First-principles data

- trigonal Ga2Zn2MgBa (P-3m1, no. 164), (11-20) face, 8.8 Å film: DFT-r2SCAN surface formation energy 0.76 J/m2